Simulation summary

Compound & Symmetry & System & Method & VBM depth below vacuum [eV] \\
\hline
monoclinic Ag2HgGeSSe3 & Cm, no. 8 & (010) surface plane, film 16.6 angstroms in thickness & HSE06 & 6.41 \\